DFT results

* α-quartz O2Si in P3_221, N-Cu pair (N_O–Cu_i), charge +2, spin 1, about C1 symmetry, nucleus: Cu with 1 N at 1.85 Å and 2 O at 1.91 to 2.21 Å, part of the defect, 1.85 Å from the atom with the most spin: DFT-HSE06 (remark: transition-metal guests' couplings missed their lab check; much of the isotropic part may be the PAW potential's error; the orbital term is left out, and may be large) copper-63 hyperfine interaction along the principal axis of weakest coupling 31.7 MHz, ⁶³Cu hyperfine A-tensor eigenvalue with the second-largest absolute value 179 MHz, largest-magnitude principal value of the ⁶³Cu hyperfine tensor 525 MHz, core-electron part A1c of the ⁶³Cu contact hyperfine coupling -105 MHz